At the HSE level, a neutral Ba-site vacancy (9-fold site) in Ba₅Al₅P (#187) (44-atom host supercell) shows a density of states N(E) averaged over approximately EF ± 0.4 eV of 0.235 states/eV per atom. At the GGA-PBEsol level, a (112̄0)-oriented Fe₅Ge surface (#164) (8.0 Å thick film) shows a mean nearest-neighbour distance of 2.395 Å, a separation of the film's two opposite outermost atomic planes of 6.354 Å and a shortest interatomic distance d_min of 2.374 Å. At the r²SCAN level, Mg incorporated on the Al sublattice in FeSi-type PtAl (x_Mg = 12.5%) shows a density of states N(E) averaged over approximately EF ± 0.4 eV of 0.311 states/eV per atom. At the LDA+U+SOC level, a neutral Gd-site vacancy in GdFe₂ (#227) (24-atom host supercell) shows a density of states N(E) averaged over approximately EF ± 0.4 eV of 1.294 states/eV per atom, a net μ_spin per cell of 72.44 Bohr magnetons, a maximum site-projected spin moment of 6.776 Bohr magnetons and a maximum magnitude of the site-projected orbital moment of 0.044 Bohr magnetons. At the HSE level, Ag incorporated on the Rh sublattice (site 4 of 5) in Rh₅Co₇ (#156) (x_Ag = 20%) (remark: doubtful: the run may have ended in a false, metastable or unconverged electronic or spin state) shows a density of states N(E) averaged over approximately EF ± 0.4 eV of 0.456 states/eV per atom, a spin polarization ratio near the Fermi energy of -24.01 % and a net μ_spin per cell of 17.25 Bohr magnetons. At the PET-OMAD-S (machine-learned potential) level, CuGe₂P₃ (#9) shows a lowest zone-centre optic mode frequency (negative when imaginary) of 69.08 cm^-1. At the MACE-MPA-0 (machine-learned potential) level, the (010) surface of YNbN2O (Pmc21) (18.5 Å film) shows a surface energy σ of 0.95 J m⁻². At the PET-MAD-S 1.6 (machine-learned potential) level, La₂ZnAs₄ (#115) shows a mean atomic volume of 23.8 Å3/atom. At the r²SCAN level, Ca incorporated on the Pt sublattice in fluorite-type PtSn₂ (1 of 8 replaced) (remark: doubtful) shows a substitutional energy of 2.58 eV. At the optB88-vdW level, Al incorporated on the Pt sublattice in TiPtS₄ (#164) (1 of 6 replaced) (remark: doubtful: it includes the strain energy of another functional's geometry) shows a substitutional energy of -1.69 eV. According to PBEsol+D3(BJ), SrZnGa₂Sn (#44) (remark: doubtful: it includes the strain energy of another functional's geometry) has a heat of formation of -0.42 eV/atom. According to HSE, a (101̄0)-oriented MgLaIr₂Ge₂ surface (#164) (15.0 Å thick film) has a density of states N(E) averaged over approximately EF ± 0.2 eV of 0.404 states/eV per atom. According to HSE, ordered MoSe₀.₅Te₁.₅ (#8) has an electron effective mass m* of 0.55 m0. At the DD-PBE0 level, a neutral Sc-site vacancy in ScNiAlO₄ (#74) (28-atom host supercell) (remark: not the ground state) shows a calculated widest DOS gap near the Fermi level EF of 1.164 eV, a calculated energy separation between the highest filled and lowest empty states of 0.000 eV, a net μ_spin per cell of 5 Bohr magnetons and a maximum site-projected spin moment of 1.266 Bohr magnetons. According to HSE, In₅GaP₆ (#6) has a mean atomic volume of 24.7 Å3/atom. According to DD-RSH-CAM, Li₂TlBiCl₆ (#148) has a calculated widest DOS gap near the Fermi level EF of 5.532 eV and a calculated energy separation between the highest filled and lowest empty states of 5.532 eV.